## PbCuCaO4 [I4mm, No. 107]
GGA-PBEsol results
V/N: 12.1 Å³ per atom

## HfZr3O8 [Pmm2]
GGA-PBEsol results
remark: doubtful: it includes the strain energy of another functional's geometry
energy relative to the Immm ordering: 0.054 meV/atom